Simulation summary

## MoTaO4 in P2/m
rMGGAC results
magnetic moment: 0.50 μB per atom

## MgZnPN3 in Cm, 2/2 superlattice
r2SCANh results
calculated band gap: 4.30 eV

## Sc2NiPd in P4/mmm, 4 + 4 superlattice
r²SCAN results
calculated band gap: 0.00 eV

## NiPtO4 in P-3m1, 1/1 superlattice
HSE results
effective mass of electrons: 1.10 mₑ